Calculated properties

Cd21Se22S in P-1
functional: HSE06
atomic volume: 24 A^3/atom